Calculated properties

Formula & Case & Theory & Remark & Result \\
\hline
gas-phase reaction WF6(PMe3) → WF6 + PMe3 & - & CCSD(T)//PBE0-D3(BJ) & - & bond dissociation enthalpy, ΔH_298 51.1 kJ/mol \\
gas-phase reaction SiCp(NMe2)3 → Si(NMe2)3 + Cp & - & CCSD(T)//PBE0-D3(BJ) & not checked against measurements & bond dissociation enthalpy, ΔH_298 322.8 kJ/mol \\
the gas-phase reaction Co(CO)3(NO) → Co(CO)3 + NO & - & r²SCAN-D4//PBE0-D3(BJ) & not checked against measurements; the functionals disagree widely; the program warned about an electronic state & bond dissociation enthalpy, ΔH_298 264.5 kJ/mol \\
the gas-phase reaction PCl2(OSiMe3) → PCl2 + OSiMe3 & - & PBE0-D3(BJ) & not checked against measurements & bond dissociation enthalpy, ΔH_298 411.4 kJ/mol; ΔS_rxn at 298 K and 1 bar 187 J/(mol K) \\
gas-phase reaction Mg(vinyl)Cl → MgCl + vinyl & - & ωB97M(2)//PBE0-D3(BJ) & not checked against measurements & bond dissociation enthalpy, ΔH_298 291.3 kJ/mol \\
gas-phase reaction ZrCl(OiPr)3 → ZrCl(OiPr)2 + OiPr & - & ωB97M-V//PBE0-D3(BJ) & not checked against measurements & bond dissociation enthalpy, ΔH_298 484.0 kJ/mol; Gibbs free energy change of the reaction at 298 K and 1 bar 427 kJ/mol; Gibbs free energy change of the reaction at 500 K and 1 bar 385 kJ/mol; Gibbs free energy change of the reaction at 700 K and 1 bar 343 kJ/mol \\
gas-phase reaction Se(NEtMe)2 → Se(NEtMe) + NEtMe & - & ωB97M-V//PBE0-D3(BJ) & not checked against measurements & bond dissociation enthalpy, ΔH_298 173.3 kJ/mol; Gibbs free energy change of the reaction at 298 K and 1 bar 111 kJ/mol; Gibbs free energy change of the reaction at 500 K and 1 bar 68 kJ/mol; Gibbs free energy change of the reaction at 700 K and 1 bar 27 kJ/mol \\
gas-phase reaction RuF5 → RuF4 + F & - & r²SCAN-D4//PBE0-D3(BJ) & not checked against measurements & bond dissociation enthalpy, ΔH_298 296.4 kJ/mol \\
the gas-phase reaction BiMe2Br → BiMe2 + Br & - & ωB97M-V//PBE0-D3(BJ) & not checked against measurements & bond dissociation enthalpy, ΔH_298 268.6 kJ/mol; Gibbs free energy change of the reaction at 298 K and 1 bar 231 kJ/mol; Gibbs free energy change of the reaction at 500 K and 1 bar 206 kJ/mol; Gibbs free energy change of the reaction at 700 K and 1 bar 180 kJ/mol \\
gas-phase reaction GeMe3(NHEt) → GeMe3 + NHEt & - & ωB97M(2)//PBE0-D3(BJ) & not checked against measurements & bond dissociation enthalpy, ΔH_298 350.0 kJ/mol \\
the gas-phase reaction Ta(NtBu)(NMe2)3 → Ta(NtBu)(NMe2)2 + NMe2 & - & r²SCAN-D4//PBE0-D3(BJ) & not checked against measurements & bond dissociation enthalpy, ΔH_298 357.1 kJ/mol \\
gas-phase reaction SiMe2Cl2 → SiMeCl2 + Me & - & CCSD(T)//PBE0-D3(BJ) & - & bond dissociation enthalpy, ΔH_298 389.7 kJ/mol \\
the gas-phase reaction Li(OtBu) → Li + OtBu & - & CCSD(T)//PBE0-D3(BJ) & not checked against measurements & bond dissociation enthalpy, ΔH_298 389.8 kJ/mol \\
the gas-phase reaction SnH2(C2H4) → SnH2 + C2H4 & - & CCSD(T)//PBE0-D3(BJ) & not checked against measurements & bond dissociation enthalpy, ΔH_298 50.4 kJ/mol \\
gas-phase reaction InCl(NH2)2 → InCl(NH2) + NH2 & - & ωB97M-V//PBE0-D3(BJ) & not checked against measurements & bond dissociation enthalpy, ΔH_298 298.0 kJ/mol; Gibbs free energy change of the reaction at 298 K and 1 bar 249 kJ/mol; Gibbs free energy change of the reaction at 500 K and 1 bar 215 kJ/mol; Gibbs free energy change of the reaction at 700 K and 1 bar 183 kJ/mol \\
gas-phase reaction ZnCl(OiPr) → Zn(OiPr) + Cl & - & CCSD(T)//PBE0-D3(BJ) & - & bond dissociation enthalpy, ΔH_298 440.0 kJ/mol \\
gas-phase reaction SnH3(NH2) → SnH2(NH2) + H & - & ωB97M(2)//PBE0-D3(BJ) & - & bond dissociation enthalpy, ΔH_298 307.2 kJ/mol \\
the gas-phase reaction Ba(thd)2 → Ba(thd) + thd & thd: 2,2,6,6-tetramethyl-3,5-heptanedionato & PBE0-D3(BJ) & not checked against measurements & bond dissociation enthalpy, ΔH_298 468.3 kJ/mol; ΔS_rxn at 298 K and 1 bar 211 J/(mol K) \\
gas-phase reaction PCl2(NH2) → PCl2 + NH2 & - & ωB97M-V//PBE0-D3(BJ) & not checked against measurements & bond dissociation enthalpy, ΔH_298 345.0 kJ/mol; Gibbs free energy change of the reaction at 298 K and 1 bar 299 kJ/mol; Gibbs free energy change of the reaction at 500 K and 1 bar 267 kJ/mol; Gibbs free energy change of the reaction at 700 K and 1 bar 236 kJ/mol \\
the gas-phase reaction BCl2(OH) → BCl(OH) + Cl & - & PBE0-D3(BJ) & not checked against measurements & bond dissociation enthalpy, ΔH_298 494.6 kJ/mol; ΔS_rxn at 298 K and 1 bar 137 J/(mol K) \\
gas-phase reaction GeCl2(NMe2)2 → GeCl(NMe2)2 + Cl & - & CCSD(T)//PBE0-D3(BJ) & - & bond dissociation enthalpy, ΔH_298 398.1 kJ/mol \\
gas-phase reaction Ti(OMe)4(NCMe) → Ti(OMe)4 + MeCN & NCMe: acetonitrile & ωB97M-V//PBE0-D3(BJ) & not checked against measurements; a ligand is only loosely held & bond dissociation enthalpy, ΔH_298 22.4 kJ/mol; Gibbs free energy change of the reaction at 298 K and 1 bar -17 kJ/mol; Gibbs free energy change of the reaction at 500 K and 1 bar -46 kJ/mol; Gibbs free energy change of the reaction at 700 K and 1 bar -75 kJ/mol \\
gas-phase reaction Cu(Me-amd)2 → Cu(Me-amd) + Me-amd & Me-amd: N,N'-dimethylacetamidinato & ωB97M(2)//PBE0-D3(BJ) & not checked against measurements & bond dissociation enthalpy, ΔH_298 257.8 kJ/mol \\
the gas-phase reaction AlCl2(Me-amd) → AlCl2 + Me-amd & Me-amd: N,N'-dimethylacetamidinato & CCSD(T)//PBE0-D3(BJ) & not checked against measurements; the program warned about an electronic state & bond dissociation enthalpy, ΔH_298 536.2 kJ/mol \\